{"formula": "Ni adatom on Ni/Si-terminated fluorite NiSi2(110)", "case": "ideal cut", "xc": "r²SCAN + transition-state theory with r²SCAN vibrations", "remark": "this method missed its lab check on pure metals' adatoms; this ideal face wouldn't be stable in equilibrium", "log10 of the single-defect diffusivity in the [-110] direction in cm² s⁻¹ at 300 °C": -13.9}